acetone adsorbed on dried amorphous SiO2, with strained, exposed Si and 1.4 free OH per nm² (adsorbed without dissociation, 0.69/nm²) was studied in RPBE-D3//r2SCAN+rVV10 (remark: the same calculation in r2SCAN+rVV10 missed its lab check; one small patch, and a learned potential made the glass; the surface is metastable, as it has a lower form; at best metastable, as a reacted form is lower in r2SCAN+rVV10), where its adsorption energy (negative if bound) equals -1.10 eV.